First-principles data

* Mo4P3Te2 (R3m): r2SCAN+D4 bulk modulus B 79 GPa
* cubic Hf3N4 (I-43d): r2SCAN formation energy -1.82 eV atom⁻¹